Calculated properties

With r²SCAN+rVV10, we obtain for Cd2TeSe (R3m) a main component Vzz of the EFG tensor at Te of 6.33 ×10²¹ V/m², an EFG asymmetry parameter η at the Te site of 0.00, a main component Vzz of the EFG tensor at Se of -3.39 ×10²¹ V/m² and an EFG asymmetry parameter η at the Se site of 0.00. Calculations on In5PdMg (P4/mmm) with r2SCAN meta-GGA yield a R(450 nm) of 80 %, a R(550 nm) of 84 %, a R(633 nm) of 84 % and a R(650 nm) of 83 %.